Ga2SeS [P3m1], P3m1 order with 0% unlike pairs | PET-OMAD-S+D3(BJ) (machine-learned potential) | relative energy vs. the P-6m2 ordering with 33% heteroatomic pairs 0.778 meV per atom
Al2SeS [P3m1], P3m1 order with 33% unlike pairs | PBE+D3(BJ) | relative energy vs. the P-6m2 ordering with 33% heteroatomic pairs 0.069 meV per atom